DFT results

## strontium titanium niobium oxide Sr2TiNbO6 (I4/m), Ba replacing Sr (BaSr), 1 in 6
SCAN results
remark: doubtful: it includes the strain energy of another functional's geometry
substitutional energy: 0.07 eV

## WMoTe4 (P-3m1), Bi substituting for Te (site 3 of 4), 1 in 24
rVV10 results
substitutional energy: 1.33 eV

## LaNaOSe (R3m), Cl replacing Se (ClSe), 1 in 13
DFT (r2SCAN) results
remark: doubtful: it includes the strain energy of another functional's geometry
substitutional energy: 0.46 eV

## calcium nitride CaN2 (I4/mmm), C replacing N (CN), 1 in 16
LAK results
remark: doubtful: it includes the strain energy of another functional's geometry
substitutional energy: -0.06 eV

## intermetallic ZrHg3 (Pm-3m), Zn replacing Zr (ZnZr), 1 in 8
DFT (PBE) results
remark: doubtful: it includes the strain energy of another functional's geometry
substitutional energy: 2.04 eV

## cesium cobalt arsenide CsCo2As2 (I4/mmm), Ni replacing Co (NiCo), 1 in 10
optB88-vdW results
remark: doubtful: it includes the strain energy of another functional's geometry
substitutional energy: 0.20 eV

## intermetallic TiAl3 (C2/m), Na replacing Ti (NaTi), 1 in 8
DFT (r2SCAN) results
remark: doubtful: it includes the strain energy of another functional's geometry
substitutional energy: 2.70 eV

## cadmium zinc oxide CdZn2O3 (P3m1), In replacing Zn (InZn) (site 1 of 2), 1 in 8
DFT (PBEsol) results
remark: doubtful: it includes the strain energy of another functional's geometry
substitutional energy: -0.11 eV

## Sr3Sc2Cu2O5S2 (I4/mmm), As substituting for S, 1 in 4
DFT (PBEsol) results
substitutional energy: 1.62 eV

## In2AlAsSb2 (P3m1), Sn substituting for Al, 1 in 4
DFT-LDA results
remark: doubtful: it includes the strain energy of another functional's geometry
substitutional energy: 0.64 eV

## thallium aluminum fluoride TlAlF4 (I4/mcm), Zn replacing Al (ZnAl), 1 in 4
DFT (PBE) results
substitutional energy: 7.09 eV

## Pt, Zn at a substitutional site (ZnPt), 1 in 27
AM05 results
remark: doubtful: it includes the strain energy of another functional's geometry
substitutional energy: -1.54 eV

## α-InCuSe2, Cd replacing In (CdIn), 1 in 8
DFT (PBEsol) results
substitutional energy: 0.25 eV

## Hf2ZrSe3Te3 (P3m1), Ta substituting for Hf (site 2 of 2), 1 in 8
DFT (r2SCAN) results
remark: doubtful: it includes the strain energy of another functional's geometry
substitutional energy: 2.28 eV

## 211 MAX phase AlZr2C, N replacing C (NC), 1 in 8
DFT (PBEsol) results
substitutional energy: -2.29 eV

## HfZr5CN5 (P3m1), S replacing N (SN) (site 1 of 5), 1 in 15
MACE-MPA-0 (machine-learned potential) results
substitutional energy: 1.64 eV

## CaPd2Ge2 (I4/mmm), Sn substituting for Ge, 1 in 10
SevenNet-0 (machine-learned potential) results
substitutional energy: 0.20 eV

## Sn2Si3GeN8 (Pm), Hf replacing Sn (HfSn) (site 1 of 2), 1 in 4
DFT (r2SCAN) results
remark: doubtful
substitutional energy: -4.25 eV

## AlSb (P3m1), Ge substituting for Al, 1 in 18
DFT (PBE) results
remark: doubtful
substitutional energy: 1.00 eV

## gallium aluminum arsenide Ga2AlAs3 (Imm2), Ge replacing Ga (GeGa), 1 in 10
PET-OMat-S (machine-learned potential) results
substitutional energy: 0.97 eV

## WTaS2Se2 (P3m1), N replacing S (NS) (next to 3 Ta), 1 in 8
DFT-LDA results
remark: doubtful: it includes the strain energy of another functional's geometry
substitutional energy: 0.51 eV

## Zr3CN2 (P-1), P substituting for C, 1 in 4
SevenNet-0 (machine-learned potential) results
substitutional energy: 0.70 eV

## HfZr (P-6m2), Na substituting for Zr, 1 in 18
DFT (PBE) results
substitutional energy: 1.69 eV

## tungsten molybdenum silicide W3MoSi8 (P2/m), Hf replacing W (HfW) (site 1 of 2), 1 in 6
DFT (PBE) results
remark: doubtful: it includes the strain energy of another functional's geometry
substitutional energy: 0.15 eV